With a constant relaxation time in r²SCAN with spin-orbit coupling, we obtain for TlGaAs2 (Pmc21) (temperature: 300) a Seebeck coefficient without doping at 300 K of -62 μV/K.
With a constant relaxation time in r²SCAN with spin-orbit coupling, we obtain for Hg$_{4}$SeTe$_{3}$ (P-43m) (temperature: 300) a Seebeck coefficient without doping at 300 K of -44 μV/K.
Calculations on silver bismuth telluride (AgBiTe$_{2}$) (R-3m) (temperature: 300) with a constant relaxation time in r²SCAN with spin-orbit coupling yield a Seebeck coefficient without doping at 300 K of 10 μV/K.